DFT results

compound; space group; method; result
HfZrAsP; P63mc; PET-OMat-S (machine-learned potential); "elastic constant C44 119.9 GPa; ν_H 0.250; longitudinal sound speed in the polycrystalline material 5.422 km/s; transverse sound velocity v_t of the polycrystalline aggregate 3.132 km/s; elastic Debye temperature θ_D 386.6 K"
Ra2SrBr6; P-62m; PET-MAD-S 1.6 (machine-learned potential); "elastic constant C44 14.26 GPa; ν_H 0.324; longitudinal sound speed in the polycrystalline material 2.919 km/s; transverse sound velocity v_t of the polycrystalline aggregate 1.490 km/s; elastic Debye temperature θ_D 153.1 K"
trigonal Sn6SSe4Te; P3m1; PET-OMat-S (machine-learned potential); "elastic constant C44 13.90 GPa; ν_H 0.326; longitudinal sound speed in the polycrystalline material 2.870 km/s; transverse sound velocity v_t of the polycrystalline aggregate 1.458 km/s; elastic Debye temperature θ_D 159.6 K"
ZnCN2; R-3m; DFT (PBEsol); "elastic constant C44 10.45 GPa; ω_max(Γ) of the simulation cell 2073 cm-1; ν_H 0.378"
rhombohedral TlSiP; R3m; DFT (PBEsol); "elastic constant C44 29.50 GPa; ν_H 0.270; longitudinal sound speed in the polycrystalline material 4.276 km/s; transverse sound velocity v_t of the polycrystalline aggregate 2.400 km/s; elastic Debye temperature θ_D 274.3 K"
trigonal ZrWNb2N4; P3m1; MACE-MPA-0 (machine-learned potential); "elastic constant C44 133.9 GPa; ν_H 0.304; longitudinal sound speed in the polycrystalline material 6.934 km/s; transverse sound velocity v_t of the polycrystalline aggregate 3.679 km/s; elastic Debye temperature θ_D 549.5 K"
trigonal RbCsHg2As2; P-3m1; DFT (PBEsol); "elastic constant C44 11.63 GPa; ν_H 0.259; longitudinal sound speed in the polycrystalline material 2.790 km/s; transverse sound velocity v_t of the polycrystalline aggregate 1.590 km/s; elastic Debye temperature θ_D 164.4 K"
tetragonal Sc2ZrAlC; P4/mmm; MACE-MPA-0 (machine-learned potential); "elastic constant C44 84.24 GPa; ν_H 0.192; longitudinal sound speed in the polycrystalline material 7.286 km/s; transverse sound velocity v_t of the polycrystalline aggregate 4.497 km/s; elastic Debye temperature θ_D 561.9 K"